Simulation summary

formula, system, method, remark, ²⁵Mg A-tensor eigenvalue closest to zero [MHz], principal value of A(²⁵Mg) with the second-largest magnitude [MHz], ²⁵Mg HFC principal component Aii (largest in magnitude) [MHz]
MgO, "complex formed by an Al dopant on a Mg site and an interstitial H atom (Al_{Mg}–H_{i}), charge +1, spin 1/2, about Cs symmetry, nucleus: Mg with 1 H at 1.91 Å and 6 O at 2.08 to 2.18 Å, 1.91 Å from the atom with the most spin", HSE06 hybrid DFT, this charge is never the stable one; the isotropic part lacks core polarization, 2.35, 3.81, 3.82